Computed values

reduced-density amorphous InGaZnO₄ (ρ = 4.75 g cm⁻³), O atom (bonded to 1 Ga and 2 Zn at 1.82 to 1.98 Å), defect-free, quenched sample 3 by r²SCAN with semicore states (remark: such values missed their lab check; a learned potential made the glass; the sign means little, as η is near 1) -> quadrupole coupling C_Q of ¹⁷O -3.76 MHz